Computed values

Formula & Space group & System & Method & Remark & Result \\
\hline
orthorhombic MgGeN2 & Pna2_1 & -3% equibiaxial strain in (001) & PET-OMat-S+D3(BJ) (machine-learned potential) & - & strain-induced change in total energy 23.87 meV/atom; ⟨σ_∥⟩ (tension positive) -11.42 GPa \\
Pt4Ni2Ge2Si & Amm2 & -3% (001) biaxial strain, out-of-plane dimension fixed & PET-OMat-S (machine-learned potential) & - & strain-induced change in total energy 33.18 meV/atom; ⟨σ_∥⟩ (tension positive) -13.39 GPa \\
wurtzite AlN & - & +2.25% shear deformation between [1-100] and [0001] & DFT-PBE & - & strain-induced change in total energy 1.887 meV/atom; shear stress 2.521 GPa \\
ordered PbZr0.5Ti0.5O3 & I4/m & -1.5% equibiaxial strain in (001) & DFT-PBEsol & - & strain-induced change in total energy 5.454 meV/atom; ⟨σ_∥⟩ (tension positive) -4.462 GPa \\
ordered GaP0.5As0.5 & P3m1 & uniaxial [0001] strain of +0.8% & GFN1-xTB (tight binding) & - & strain-induced change in total energy 0.557 meV/atom; applied uniaxial stress (σ > 0 for tension) 0.947 GPa \\
Ba2AgSb & Fm-3m & +1.12% shear strain between [110] and [001] & PET-OMat-S (machine-learned potential) & - & strain-induced change in total energy 0.191 meV/atom; shear stress 0.155 GPa \\
ordered GaTe0.25Se0.75 & P3m1 & uniaxial [1-100] strain of -1.5% & PET-OMAD-S+D3(BJ) (machine-learned potential) & - & strain-induced change in total energy 1.305 meV/atom; applied uniaxial stress (σ > 0 for tension) -1.184 GPa \\
C & R-3m & uniaxial [1-100] strain of +1% & GFN1-xTB (tight binding) & - & strain-induced change in total energy 2.817 meV/atom; applied uniaxial stress (σ > 0 for tension) 10.35 GPa \\
ordered Sn0.2Si0.3Ge0.5 & R3m & -2.25% equibiaxial strain in (11-20) & PET-OMat-S (machine-learned potential) & - & strain-induced change in total energy 10.14 meV/atom; ⟨σ_∥⟩ (tension positive) -2.947 GPa \\
Sn3N4 & P31c & -2.4% uniaxial strain along [1-100] & DFT-PBEsol & - & strain-induced change in total energy 3.529 meV/atom; applied uniaxial stress (σ > 0 for tension) -2.630 GPa \\
ordered In0.5GaAl0.5O3 & R3 & +1.12% shear deformation between [0001] and [11-20] & DFT (r2SCAN) & - & strain-induced change in total energy 0.368 meV/atom; shear stress 0.964 GPa \\
ordered Hf0.5Zr0.5GeO4 & I-4 & +1.6% (001) biaxial strain, out-of-plane dimension fixed & MACE-MPA-0+D3(BJ) (machine-learned potential) & - & strain-induced change in total energy 8.991 meV/atom; ⟨σ_∥⟩ (tension positive) 8.237 GPa \\
TaNbAsP & Pc & -0.8% biaxial strain in the (010) plane & DFT-PBE & - & strain-induced change in total energy 3.049 meV/atom; ⟨σ_∥⟩ (tension positive) -3.506 GPa \\
Tl4Ga4SSe7 & Pm & +2% biaxial strain in the (001) plane & vdW-DF-C09 & - & strain-induced change in total energy 4.825 meV/atom; ⟨σ_∥⟩ (tension positive) 1.371 GPa \\
ordered Cd0.375Zn0.625S & P3m1 & uniaxial [1-100] strain of +2% & SevenNet-l3i5 (machine-learned potential) & - & strain-induced change in total energy 1.629 meV/atom; applied uniaxial stress (σ > 0 for tension) 1.174 GPa \\
ordered PbS0.5Se0.5 & P4/nmm & uniaxial [001] strain of -1.6% & DFT-PBEsol & doubtful & strain-induced change in total energy 3.415 meV/atom \\
ordered Ga0.5Al0.5P & P-4m2 & uniaxial [100] strain of +0.75% & GFN1-xTB (tight binding) & - & strain-induced change in total energy 0.368 meV/atom; applied uniaxial stress (σ > 0 for tension) 0.729 GPa \\
HfTiS4 & I-4m2 & +1% biaxial strain in the (100) plane & PET-OMat-S (machine-learned potential) & - & strain-induced change in total energy 1.518 meV/atom; ⟨σ_∥⟩ (tension positive) 1.069 GPa \\
monoclinic ZrO2 & P2_1/c & -1.5% equibiaxial strain in (001) & MACE-MPA-0 (machine-learned potential) & - & strain-induced change in total energy 5.874 meV/atom; ⟨σ_∥⟩ (tension positive) -5.157 GPa \\
TaMoN2 & Imm2 & uniaxial [010] strain of +1.2% & PET-OMAD-S (machine-learned potential) & - & strain-induced change in total energy 2.522 meV/atom; applied uniaxial stress (σ > 0 for tension) 6.667 GPa \\
Sc3Al2N5 & Immm & +1% biaxial strain in the (001) plane & PET-OMat-S (machine-learned potential) & - & strain-induced change in total energy 3.101 meV/atom; ⟨σ_∥⟩ (tension positive) 4.718 GPa \\
ordered NaTa0.5Nb0.5O3 & Fm-3m & uniaxial [110] strain of +1% & MACE-MPA-0 (machine-learned potential) & - & strain-induced change in total energy 0.862 meV/atom; applied uniaxial stress (σ > 0 for tension) 2.171 GPa \\
SiGeO4 & I41md & +1% uniaxial strain along [001] & rigid-ion Morse (force field) & - & strain-induced change in total energy 1.209 meV/atom; applied uniaxial stress (σ > 0 for tension) 4.284 GPa \\
anti-Ruddlesden-Popper Ca4Sb2O & I4/mmm & -3% equibiaxial strain in (001) & PET-OMat-S (machine-learned potential) & - & strain-induced change in total energy 16.54 meV/atom; ⟨σ_∥⟩ (tension positive) -3.642 GPa \\
Na2TaBiO6 & P4/mmm & -1% uniaxial strain along [100] & MACE-MPA-0 (machine-learned potential) & - & strain-induced change in total energy 1.312 meV/atom; applied uniaxial stress (σ > 0 for tension) -3.142 GPa \\
ordered Ta0.5Nb0.5As0.25P0.75 & Cm & -2.4% equibiaxial strain in (010) & optB88-vdW & - & strain-induced change in total energy 19.05 meV/atom; ⟨σ_∥⟩ (tension positive) -7.910 GPa \\
SnSi4C5 & I-4m2 & +1.5% biaxial strain in the (001) plane, other dimensions held & MACE-MPA-0 (machine-learned potential) & - & strain-induced change in total energy 6.837 meV/atom; ⟨σ_∥⟩ (tension positive) 6.115 GPa \\
TiO2 & Fd-3m & +1.2% biaxial strain in the (001) plane & PBE+U & - & strain-induced change in total energy 1.245 meV/atom; ⟨σ_∥⟩ (tension positive) 0.652 GPa \\
SnSSe & P-3m1 & +1.5% equibiaxial strain in (0001) & PET-MAD-S 1.6+D3(BJ) (machine-learned potential) & - & strain-induced change in total energy 4.858 meV/atom; ⟨σ_∥⟩ (tension positive) 2.065 GPa \\
ordered Sn0.5Ge0.5 & Imm2 & uniaxial [010] strain of +1% & GFN1-xTB (tight binding) & - & strain-induced change in total energy 0.416 meV/atom; applied uniaxial stress (σ > 0 for tension) 0.565 GPa \\
YRu2P2 & I4/mmm & uniaxial [001] strain of +1% & PET-OMat-S (machine-learned potential) & - & strain-induced change in total energy 0.996 meV/atom; applied uniaxial stress (σ > 0 for tension) 2.054 GPa \\
8H-SiC & - & -0.8% equibiaxial strain in (10-10) & PET-OMAD-S (machine-learned potential) & - & strain-induced change in total energy 2.236 meV/atom; ⟨σ_∥⟩ (tension positive) -4.328 GPa \\